First-principles data

Q: What does PBE0-D3(BJ) give for the gas-phase reaction PtBr4 → PtBr3 + Br (remark: a ground state's spin is unsure)?
A: The Pt-Br distance to the leaving ligand in the reactant is 2.367 Å, the total Wiberg-Mayer bond order to the leaving ligand is 0.71, the relaxed force constant of the bond that breaks is 225 N/m, the Bader charge on the leaving ligand in the reactant is -0.16 e and the electronic dissociation energy to unrelaxed fragments is 177 kJ/mol.